Computed values

Within DD-RSH-CAM, hexagonal NaLiS (P63/mmc) is found to have a calculated DD-RSH-CAM direct–fundamental gap difference Eg,dir − Eg of 0.00 eV.
Within GGA-PBEsol, BiGaO3 (Cm) is found to have a net magnetic moment μ of 0.0 Bohr magnetons per atom.
Within r2SCAN+rVV10, NaN3 (R-3m) is found to have a cell volume per atom of 14 Å³/atom.
InSe (I4/mcm) was studied in HSE06, where its calculated direct band gap equals 0.40 eV. As measured, InSe (rhombohedral, R3m) has a smallest direct gap of 1.35 eV.
cubic La3AlBr3 (Pm-3m) was studied in r²SCAN, where its ρ(300 K) for 8 nm × 8 nm wire from r2SCAN equals 90.1 μΩ-cm.
Within r2SCAN+rVV10, rhombohedral Ca2LuBiO6 (R-3) is found to have a mass per unit volume of 6.74 g/cm³, an energy above the lowest-energy combination of other phases of 37 meV/atom and a crystal binding energy relative to isolated atoms of 5.57 eV atom⁻¹.
orthorhombic Ta4PTe4 (Pmmn) was studied in r2SCAN+rVV10, where its formation energy per atom equals -0.1 eV atom⁻¹.
Within r²SCAN, TiSnO4 (Pnc2) is found to have an energy above the lowest-energy combination of other phases of 26 meV/atom.
rhombohedral ordered Y2Se1.5S1.5 (R32) was studied in PBEsol, at 300 K with vibrations, where its atomic volume at 300 K with phonon contributions (PBEsol) equals 26.43 Å³/atom.
Within r2SCAN, harmonic, baddeleyite-type TiO2 (P21/c) is found to have a lowest Γ-point optical phonon frequency (r2SCAN, negative if imaginary) of 133 cm⁻¹, a maximum Γ-point phonon frequency ω_max (r²SCAN, no non-analytic term correction) of 795 cm⁻¹, a lowest r2SCAN vibrational frequency among modes that double the unit cell (negative for an imaginary mode) of 108 cm⁻¹, a r2SCAN most negative phonon frequency (0 if no imaginary modes) of 0 cm⁻¹, a phonon cutoff frequency from r2SCAN of 848 cm⁻¹ and a mode-averaged phonon frequency ω_avg from the r2SCAN meta-GGA of 417 cm⁻¹. Measurements on TiO2 (rutile, P42/mnm) find a highest zone-centre phonon of 826 cm⁻¹ (B2g, highest Raman-active mode).
Within r²SCAN, orthorhombic MgPdIn (Pnma) is found to have a net magnetic moment μ of 0.0 Bohr magnetons per atom.
Within r2SCAN+rVV10, tetragonal NaAgPb5 (P4/mmm) is found to have a cell volume per atom of 28 Å³/atom.
Within PBEsol with the coupling to phonons, Heusler LuPd2In is found to have a Sommerfeld coefficient of 6.29 mJ/(mol K²).
Within r2SCAN+rVV10, NiAs-type VP is found to have an energy width of the hyperbolic regime of 0.00 eV, a chroma C* of 4, a CIELAB lightness of 75, an a* (+ red, − green) of 2, a yellowness (b*) of 3 and a smallest principal value of ħω_p of 2.20 eV.
orthorhombic W2B3 (Cmcm) was studied in r²SCAN, where its cell volume per atom equals 9 Å³/atom.
Within r2SCAN+rVV10, hexagonal La3TiSb5 (P63/mcm) is found to have a cell volume per atom of 28 Å³/atom.